Computed values

Crystal; Case; Method; Remark; d(C-As) of the new bond, product [Å]; d(Cl-Ga) of the new bond, product [Å]
clean GaAs(001)-β2(2×4); "reaction CCl4(g) → CCl3* + Cl* (dissociative adsorption; CCl3 goes to the As atom and Cl to the Ga atom) at a threefold atom at the trench's edge and the dimer atom that it bears (bare Ga and bare As), 2.55 nm² cell"; r2SCAN+rVV10; a carrier lies partly on the slab's underside; 2.01; 2.17